DFT results

CuAu-type In0.5Ga0.5P, neutral antisite phosphorus on the indium sublattice (P_In), 32-atom cell, from the pure elements; SevenNet-0 (machine-learned potential); ΔEf 0.9 eV
TaSe4 in P4/mcc; PET-MAD-S 1.6 (machine-learned potential); atomic volume 23 Å^3/atom